First-principles data

| formula | space group | system | functional | remark | result |
|---|---|---|---|---|---|
| amorphous 3:2:1 indium-gallium-zinc oxide | - | O atom (neighbours Ga at 1.82 Å (which has 3 O), Ga at 1.89 Å (4 O), In at 2.12 Å (6 O); 3.03 Å from the defect) at an O vacancy (charge +1; the missing O was bonded to 1 In and 2 Ga; nearest metals In at 2.1 Å, Ga at 2.2 Å, Ga at 2.4 Å, Ga at 3.2 Å and In at 3.8 Å) | r²SCAN | not checked against measurements; a learned potential made the glass; this form is never the stable one in HSE06 | A_iso(¹⁷O) -71.2 MHz; ¹⁷O hyperfine principal value (smallest in magnitude) -60.3 MHz; intermediate-magnitude principal value of the ¹⁷O hyperfine tensor -60.4 MHz; largest-magnitude ¹⁷O A-tensor principal component -92.8 MHz |
| ZnInGaO4 | R3m, no. 160 | silicon incorporated on the gallium sublattice (SiGa), ordered structure, +1 charge state | PBEsol | - | minimum principal value of the onsite force-constant tensor Φii of the silicon atom 18.1 eV/Å²; middle eigenvalue of the on-site force-constant matrix of Si 33.4 eV/Å²; Si self-force constant along the stiffest principal axis 33.4 eV/Å² |
| amorphous 4:2:3 indium-gallium-zinc oxide | - | In atom (with a share of the trapped electrons; neighbours O at 2.12, 2.24, 2.30, 2.47 and 2.52 Å; nearest metal In at 3.07 Å; 2.64 Å from the defect) at interstitial H (charge -1; as a hydroxyl; nearest metals In at 2.3 Å, Zn at 2.5 Å, In at 2.6 Å, Zn at 2.8 Å and In at 2.9 Å) | HSE06 ΔSCF on r²SCAN geometries | not checked against measurements; a learned potential made the glass; metals trap two of the electrons, and in HSE06 such forms are almost never as stable as charge +1; includes a lasting rearrangement of the glass; without the cell's charged background, about 0.2 eV higher per unit of positive charge | In 3d XPS binding energy shift vs. the mean over In atoms in the defect-free film -0.27 eV |
| the gas-phase reaction HfCp2Cl2 + SiH(NH2)3 → HfHCpCl2 + Si(NH2)3(cyclo[CHCHCHCHCH]) | - | second reactant: a molecular model of a hydride on nitride; surface modeled: silicon nitride | ωB97M-V//ωB97X-D3(BJ) | - | Eckart tunneling coefficient of the highest-lying transition state at 100 °C 1; Eckart tunneling coefficient of the highest-lying transition state at 200 °C 1; Eckart tunneling coefficient of the highest-lying transition state at 300 °C 1; Eckart tunneling coefficient of the highest-lying transition state at 400 °C 1 |
| silicon–molybdenum neutral-atom pair in isolation | - | lowest state found, V(r)/(Z_1Z_2e²/4πε_0r) | scalar-relativistic r²SCAN | not checked against measurements | screening function Φ(R = 0.2 Å) 0.254; screening function Φ(R = 0.25 Å) 0.194; screening function Φ(R = 0.3 Å) 0.152; screening function Φ(R = 0.35 Å) 0.123; screening function Φ(R = 0.4 Å) 0.101; screening function Φ(R = 0.45 Å) 0.0825 |
| Al3Ti | I4/mmm, no. 139 | titanium self-interstitial (Ti_i), D0_22 structure | r²SCAN + defect scattering theory | not checked against measurements; a host atom left its site as it relaxed | Tr(Δρ0)/(3c) (c → 0) 32.9 μΩ cm per at.%; a-axis residual resistivity per atomic percent in the dilute limit 32.4 μΩ cm per at.%; out-of-plane (c-axis) residual resistivity per at.%, dilute limit 34.0 μΩ cm per at.% |
| the gas-phase reaction MoO2(acac)2 → MoO2(acac) + acac | - | acac: acetylacetonato | a collision-limit estimate on PBE0-D3(BJ) | not checked against measurements | log10 of the upper-bound first-order rate constant (s⁻¹) in the high-pressure limit at 200 °C -11.6; log10 of the upper-bound first-order rate constant (s⁻¹) in the high-pressure limit at 300 °C -5.9; log10 of the upper-bound first-order rate constant (s⁻¹) in the high-pressure limit at 400 °C -1.9 |
| the aqueous cleavage of the Si-Br bond of Si(SiH3)3-Br (a cluster model of silicon after a halogen's etch) by HF | - | 1 further explicit water, etchant at 1 mol/L, associative path | DLPNO-CCSD(T)/CBS//B3LYP-D4 plus ωB97M-V/SMD solvation | this method missed its lab check; rough, as its top isn't a saddle | effective activation Gibbs energy at 25 °C (maximum rise above the lowest preceding minimum, reactants included) 95.6 kJ/mol; log10 of the per-bond transition state theory rate in s⁻¹ at 25 °C in 1 M etchant -4.0 |
| gaseous SiMe3(SH) | - | - | PBE0-D3(BJ) | - | electric dipole moment 1.84 D; highest occupied molecular orbital eigenvalue, ε_HOMO -7.05 eV; calculated HOMO-LUMO energy gap 6.68 eV; zero-point energy (ZPE) 316.0 kJ/mol; standard molar entropy at 298 K 384 J/(mol K); harmonic wavenumber of the strongest infrared band 862 cm^-1 |
| a (110) superlattice of rutile TiO2 and SnO2 | - | 2 and 1 cation planes in turn, stress-free, space group P2/m, the ideal rutile cell's axes a ≤ b | r²SCAN+rVV10 | not checked against measurements; the rutile cell can't hold a distortion that may lower it | length of lattice vector a 4.657 angstrom; b-axis length 4.664 angstrom; lattice constant c 3.039 angstrom; V/f.u. 33.00 Å3; maximum angular distortion of the unit cell from 90° 0.9 degrees |
| NH-covered Mo(321) | - | surface cell area 1.11 nm² | rev-vdW-DF2 | - | mean formation energy per adsorbate at 12.6 per nm², against NH3(g) and H2(g) -1.08 eV; mean formation energy per adsorbate at 14.4 per nm², against NH3(g) and H2(g) -1.01 eV; mean formation energy per adsorbate at 16.2 per nm², against NH3(g) and H2(g) -0.95 eV |
| amorphous In-Ga-Zn oxide (In:Ga:Zn = 10:1:1) | - | O atom (bonded to 3 In at 2.10 to 2.11 Å), defect-free, quenched sample 3 | HSE06 on r²SCAN geometries | such values missed their lab check; a learned potential made the glass | C_Q(¹⁷O) -4.99 MHz |
| GaAs | P63mc, no. 186 | (10-10) IDB*, periodic images 31 Å apart | TASK on r²SCAN geometries | not checked against measurements | calculated band gap of the unfaulted crystal 1.676 eV |
| clean W(110) | - | MoCl5 adsorbed on a full inhibitor layer of aniline (bound by aniline → C6H6N* + ½ H2; 2.0 per nm²), 1.48 nm² supercell | r²SCAN+rVV10 | - | shortest Cl–W distance between the molecule and the surface (Cl in the molecule, W in the surface) 2.51 angstrom; h(Mo) of the precursor above the uppermost heavy atom of the unperturbed layer 1.6 angstrom; Bader charge of the adsorbate -1.50 e |
| wz-AlN containing Mg and Zr at overall cation-site fractions of 25% and 25%, with the dopants arranged in unbroken columns along [0001] | - | Al24Mg12Zr12N48 cell at its equilibrium lattice parameters | r²SCAN+rVV10 | this method missed its lab check | ε∞ (E ⊥ c) 5.14; ε∞,∥ 5.42 |
| diamond cubic Si | - | complex formed by substitutional arsenic and substitutional gallium (AsSi–GaSi), charge 0, atom: Si with 3 Si at 2.35 to 2.36 Å and 1 As at 2.40 Å, 2.4 Å from the defect | r²SCAN ΔSCF | such values missed their lab check; one k-point can split like atoms by about 0.3 eV; the frozen core may make Si's shifts 10 to 20% too large | Si 2p core-level shift (CLS) referenced to the ideal bulk crystal 0.45 eV; initial-state component of the silicon 2p XPS chemical shift, referenced to the defect-free host 0.48 eV; final-state contribution to the Si 2p core-level shift relative to the perfect crystal -0.03 eV |
| gas-phase ligand exchange Ir(Me-amd)(CO)2 + BH3 → IrH(CO)2 + BH2N(C(CH3)(NCH3))(CH3) | - | Me-amd: N,N'-dimethylacetamidinate | transition-state theory with Eckart tunneling on PW6B95-D3(BJ)//ωB97X-D3(BJ) | not checked against measurements; in ωB97M-V at 300 °C it's limited by the products' separation, so only an upper bound; overstated, as the saddle lies below the reactants; the pair may be trapped as a complex | log10(k∞/cm³ molecule⁻¹ s⁻¹) at 100 °C -10.0; log10(k∞/cm³ molecule⁻¹ s⁻¹) at 200 °C -9.5; log10(k∞/cm³ molecule⁻¹ s⁻¹) at 300 °C -9.3; log10(k∞/cm³ molecule⁻¹ s⁻¹) at 400 °C -9.2 |
| a 4-atom Al cluster on bare NiAl(110) | - | lowest form found, unreacted with the surface | RPBE | the same calculation in r2SCAN+rVV10 missed its lab check; a larger cell may hold a lower, longer shape | energy released per atom when isolated adatoms aggregate into the cluster (positive if exothermic) 0.29 eV; adatom detachment energy (one atom, final state an isolated adatom) 0.45 eV; energy per atom above the bulk-metal reference 0.08 eV; per-atom atomization energy of the supported cluster, to free atoms and the bare surface 3.08 eV; ΔE of fission into supported clusters of size 2 and 2 0.46 eV |
| zinc-blende GeSi | - | antimony incorporated on the silicon sublattice (SbSi), ordered model, q = +1, n_def = 1×10²⁰ cm⁻³, without phonon-carrier scattering | r²SCAN + T-matrix and Boltzmann transport | this method missed its lab check on dopants that give free carriers; the real, disordered material conducts heat much less well | average phonon-defect scattering rate at 0.5 THz 0.018 ns⁻¹; average phonon-defect scattering rate at 1 THz 0.38 ns⁻¹; average phonon-defect scattering rate at 1.5 THz 3.5 ns⁻¹; average phonon-defect scattering rate at 2 THz 50 ns⁻¹; average phonon-defect scattering rate at 3 THz 60 ns⁻¹; average phonon-defect scattering rate at 4 THz 35 ns⁻¹ |
| rutile TiO2 | - | barium incorporated on the titanium sublattice (BaTi) | r²SCAN | - | nearest-neighbour Ba–O distance, charge state 0 2.35 angstrom; displacement of Ba from the lattice site in charge state 0 0.64 angstrom; nearest-neighbour Ba–O distance, charge state -2 2.33 angstrom; displacement of Ba from the lattice site in charge state -2 0.38 angstrom |
| clean Cu(111) | - | tricarbonyl(trimethylenemethane)ruthenium adsorbed on a full inhibitor layer of methanesulfonic acid (bound by MeSO3H → CH3SO3* + ½ H2; 5.4 per nm²), less one molecule per cell,, A = 1.48 nm², P = 10 Pa | transition-state theory on optB88-vdW//r²SCAN+rVV10 | not checked against measurements; the reference layer relaxed to a lower form; with estimated vibrations | lg θeq for molecular adsorption at 250 °C, with no reactions considered -7.3 |
| bare Ru(0001) | - | reaction [I]* + Hf(NMe2)4 → NMe2* + [I]Hf(NMe2)3 (Hf(NMe2)4 = tetrakis(dimethylamido)hafnium) at a full inhibitor layer of iodoethane (bound by EtI → C2H4* + I* + ½ H2; 2.5 per nm²), 1.57 nm² cell | optB88-vdW//r²SCAN+rVV10 | not checked against measurements; from a constrained structure, not a true saddle; the products lie above the transition state | TS energy relative to separated reactants 0.76 eV |
| HfZrO4 | P21 | Cr on Hf's site, an ordered alloy | r²SCAN with HSE06 band edges | this method missed its lab check on levels | ZPL energy for electron capture by the 0 charge state 3.69 eV; reorganisation energy λ for electron capture by a centre of charge 0 1.20 eV; ⟨ħω⟩ (e⁻ capture, initial q = 0) 70 meV; Huang–Rhys factor (lower bound) for electron capture in the 0 charge state 17.2; classical activation energy for non-radiative electron capture by a centre of charge 0 1.30 eV; emission FWHM at 300 K for electron capture in charge state 0 0.73 eV |
| SiBr2I2* on Si-terminated Mo3Si(110) | - | - | optB88-vdW//rev-vdW-DF2 | the same calculation in rev-vdW-DF2 missed its lab check | chemisorption or physisorption energy (negative if bound) -2.35 eV; formation energy w.r.t. HBr(g) + SiH4(g) + HI(g) + H2(g) -5.25 eV |